We ran HSE06 hybrid DFT on Hf-site Mg complexed with O-site N in ferroelectric orthorhombic hafnium dioxide (charge +2, spin 1/2, on the O site with 3 Hf at a mean 2.10 Å, about C1 symmetry, nucleus: O with 4 Hf at 2.12 to 2.28 Å, 2.55 Å from the atom with the most spin) (remark: the electron may be partly the host's own) and found that its ¹⁷O A-tensor eigenvalue of smallest magnitude is -1.58 MHz, its ¹⁷O HFC principal value A<sub>ii</sub> (second largest in magnitude) is -1.65 MHz, its largest-magnitude principal value of the ¹⁷O hyperfine tensor is -9.85 MHz and its core spin-polarisation contribution to A<sub>iso</sub>(¹⁷O) is 1.85 MHz.